the reaction Mo(C6H6)2* → Mo(C6H6)* + C6H6* on Mo(110) precovered with 11.4 O per nm² (1.75 nm² cell) was studied in RPBE//rev-vdW-DF2 (remark: this method puts whole depositions too far uphill; includes a transfer of charge that depends on the cell, and is probably overstated; the layer rearranges into a higher form than its reference, and a lower one may exist; the layer has a lower arrangement that the search missed), where its energy change of the surface reaction, each species adsorbed on its own equals 1.19 eV. Within PBEsol, polar orthorhombic (Pca21) ZrO2 with Nd on 6.25% of the cation sites and compensating vacancies on 1.56% of the O sites ((001) film at -2% biaxial strain, one quasi-random Zr30Nd2O63 cell) (remark: not checked against measurements) is found to have an a-axis lattice parameter of 5.173 Å, a b lattice parameter of 4.972 Å and a c-axis lattice constant of 5.182 Å. Within HSE06, an in-plane C_Se–C_Se neighbour pair in unsupported monolayer 2H-WSe₂ (remark: not checked against measurements) is found to have a formation energy when neutral (from graphite and solid Se) of 6.59 eV. Within LC-ωPBE-D3(BJ)/SMD//B3LYP-D4, the aqueous WO₂(OH)-OWO₂OH + HF₂⁻ reaction (W–O cleavage, WO₃ cluster model) (6 additional explicit water molecules, 1 M etchant, pathway in which the metal first binds the incoming group) (remark: this method missed its lab check; the metal has fewer neighbors than in many solids, so may react far more easily than its film; the metal may hold too few waters; ωB97M-V's barriers on metals are below measured ones; forms with a further bridge, which can be much lower, were left out) is found to have a Δ‡G at 25 °C (greatest increase from the reactants or any preceding local minimum) of 53.2 kJ/mol and a log10 of the pseudo-first-order Eyring rate constant per bond in s⁻¹ at 25 °C and 1 mol/L etchant of 3.5. titanium-doped InP (F-43m) with a dopant concentration of 6.1×10²⁰ atoms/cm³ (3.12% of the indium replaced) (neutral dopant array, unrelaxed cell (undoped r2SCAN+rVV10 lattice), site symmetry -42m, SOC off) was studied in LAK on r2SCAN geometries (remark: not checked against measurements; another form is close in energy, and other methods may prefer it), where its majority-channel Ti d-level centroid in the conduction band, E − E_VBM equals 2.23 eV, its bottom of the majority-spin Ti d level in the conduction band, above the valence band edge equals 1.95 eV, its top of the spin-majority Ti d-derived band in the CB, measured from the VBM equals 3.07 eV, its percent occupancy of the majority-spin Ti d resonant level in the conduction band equals 0.0 % and its localisation on the Ti atom of the majority-spin Ti d band in the conduction band equals 57 %. Within PBEsol ΔSCF on r2SCAN+rVV10 geometries, a surface Ru atom (bonded to 9 Ru, and to Br of the adsorbate; level with the adsorbate-free surface's top heavy atom; one of 3 alike) beside intact adsorbed SiBr4 on bare Ru(0001) (coverage 0.99 per nm²) (remark: its lab check passed, but had no case like this; at best metastable, as a reacted form is lower) is found to have a Ru 3d5/2 binding energy (referenced to the Fermi level, calibrated to one measured line) of 279.73 eV and a XPS chemical shift of Ru 3d5/2 from the substrate component of -0.26 eV. Within r2SCAN+rVV10, an individual Hf adatom at the Al(111) B-step with triangular microfacets (remark: this method missed its lab check on metal adatoms; one such structure, met by chance) is found to have a ΔE_ads relative to the free atom, after incorporation into or rearrangement of the surface of -6.688 eV. Within r2SCAN, Be on Ga's site in zinc-blende GaP [F-43m] (charge -1, Td symmetry, local vibrational mode: the highest of 3, 3-fold degenerate) is found to have a proportion of the vibrational mode's kinetic energy localised on the beryllium of the defect of 0.82, a squared amplitude of the normalized mass-weighted eigenvector on a P atom 2.22 Å from the defect Be, largest of 4 such values of 0.04, a 2nd highest kinetic energy distribution (KED) fraction among the 4 phosphorus atoms 2.22 Å from the defect's beryllium of 0.04, a mode KE fraction on one P at 2.22 Å from defect Be (3rd highest of 4 values) of 0.04 and a mode KE fraction on one P at 2.22 Å from defect Be (4th highest of 4 values) of 0.04. Within HSE06 on r2SCAN geometries, an H atom (neighbours In at 1.88 Å (which has 4 O), In at 1.97 Å (4 O); nearest O at 2.73 and 2.85 Å) at an O vacancy holding one H (charge 0; as H on metal; the missing O was bonded to 3 In; nearest metals In at 2.3 Å, In at 2.3 Å, In at 3.0 Å, Zn at 3.2 Å and Ga at 3.2 Å) in low-density a-InGaZnO₄ (ρ = 4.75 g/cm³) (remark: not checked against measurements; a learned potential made the glass; this form is never the stable one in HSE06) is found to have an isotropic ¹H HFCC of 56.4 MHz, a ¹H hyperfine coupling tensor principal component (smallest in magnitude) of 54.5 MHz, a principal ¹H hyperfine coupling constant of intermediate magnitude of 54.8 MHz and a largest-magnitude eigenvalue of the ¹H hyperfine matrix of 60.0 MHz. Within HSE06 on r2SCAN geometries, a Ga atom (bonded to 5 O; 3.02 Å from the defect) at interstitial H (charge +1; as a hydroxyl; nearest metals Ga at 2.2 Å, Ga at 2.5 Å, In at 2.6 Å, Ga at 2.8 Å and Ga at 3.0 Å) in a-InGaO (In:Ga = 1:5) (remark: such values missed their lab check; a learned potential made the glass) is found to have a nuclear quadrupole coupling constant C_Q of ⁷¹Ga of -14.2 MHz. Within DD-r2SCAN, Be on B's site next to Mg on B's site in BN [F-43m] (in its lowest form at each charge) (remark: not checked against measurements) is found to have a P_min (q = -1, EF at VBM), lowest principal value of the elastic dipole tensor Pij (P > 0 for expansion) of 24.1 eV, a middle of the three eigenvalues of the elastic dipole P, charge state q = -1, Fermi level pinned at the VBM, P > 0 for expansion of 35.6 eV and an elastic dipole tensor, max. principal value (q = -1, EF at VBM, > 0 for expansion) of 35.7 eV. Within PBEsol (partly with r2SCAN force constants) + T-matrix and Boltzmann transport, the point defect Crᵢ in 4H-SiC [#186] (4H polytype, charge +1, 1 unpaired electron, no free-carrier scattering, direction-averaged) (remark: the same calculation in r2SCAN missed its lab check on dopants that give free carriers; the defect's scattering is probably a little low; leaves out scattering by the defect's spin or reorientation) is found to have a defect concentration for a 10% reduction in lattice thermal conductivity at room temperature of 7.7e+18 per cm³ and a defect concentration for a 50% reduction in lattice thermal conductivity at room temperature of 1.1e+20 per cm³.